Task: estimate the rev-vdW-DF2 result for Co on Mo's site beside O on S's site in free-standing monolayer 2H-MoS2.
Answer: favored charge state with the Fermi energy at the gap centre 0.00 e

Q: What does rev-vdW-DF2 give for CH2 on N's site in free-standing monolayer h-BN?
A: The favored charge state with the Fermi energy at the gap centre is -1 e.